Crystal  Case  Theory  Remark  Result
amorphous In-Ga-Zn oxide (In:Ga:Zn = 3:2:1)  In atom (bonded to 6 O; 2.92 Å from the defect) at interstitial H (charge -1; as H on metal; nearest metals Ga at 1.7 Å, Zn at 1.7 Å, Ga at 2.4 Å, In at 2.9 Å and In at 2.9 Å)  LAK on r2SCAN geometries  such values missed their lab check, which had only other elements; a learned potential made the glass; usually not the lowest form at this charge  C_Q(¹¹⁵In) 189 MHz
amorphous In-Zn mixed oxide with a molar In-to-Zn ratio of 5:1  In atom (bonded to 6 O at 2.11 to 2.44 Å), defect-free, quenched sample 7  LAK on r2SCAN geometries  such values missed their lab check, which had only other elements; a learned potential made the glass  C_Q(¹¹⁵In) -174 MHz
amorphous In-Zn mixed oxide with a molar In-to-Zn ratio of 2:1  In atom (bonded to 6 O; 2.49 Å from the defect) at interstitial H (charge -1; as a hydroxyl; nearest metals Zn at 2.5 Å, In at 2.5 Å, Zn at 2.5 Å, In at 2.9 Å and Zn at 3.1 Å)  r2SCAN meta-GGA  such values missed their lab check, which had only other elements; a learned potential made the glass; it may ionize in a larger cell; metals trap two of the electrons, and in HSE06 such forms are almost never as stable as charge +1  C_Q(¹¹⁵In) -114 MHz; quadrupole asymmetry parameter η 0.45
amorphous In-Ga mixed oxide with a molar In-to-Ga ratio of 3:1  In atom (bonded to 5 O; to 6 O without the defect; 2.23 Å from the defect) at an O vacancy (charge 0; the missing O was bonded to 3 In; nearest metals In at 1.6 Å, In at 2.2 Å, In at 2.6 Å, In at 2.8 Å and Ga at 3.0 Å)  r2SCAN meta-GGA  such values missed their lab check, which had only other elements; a learned potential made the glass  C_Q(¹¹⁵In) -104 MHz; quadrupole asymmetry parameter η 0.80
amorphous In-Ga mixed oxide with a molar In-to-Ga ratio of 2:1  In atom (bonded to 6 O; 3.41 Å from the defect) at an O vacancy holding one H (charge -1; as H on metal; the missing O was bonded to 2 In and 1 Ga; nearest metals Ga at 1.5 Å, In at 2.0 Å, In at 2.6 Å, In at 3.2 Å and Ga at 3.2 Å)  HSE06 on r2SCAN geometries  such values missed their lab check, which had only other elements; a learned potential made the glass; it may ionize in a larger cell; metals trap two of the electrons, and in HSE06 such forms are almost never as stable as charge +1; the sign means little, as η is near 1  C_Q(¹¹⁵In) -198 MHz
amorphous InGaZnO_x (In/Ga/Zn molar ratio 3/1/1)  In atom (bonded to 5 O; 3.88 Å from the defect) at an O vacancy (charge 0; the missing O was bonded to 2 In and 1 Ga; nearest metals In at 1.4 Å, Ga at 1.8 Å, In at 2.9 Å, In at 3.3 Å and Zn at 3.5 Å)  LAK on r2SCAN geometries  such values missed their lab check, which had only other elements; a learned potential made the glass; includes a lasting rearrangement of the glass  C_Q(¹¹⁵In) 305 MHz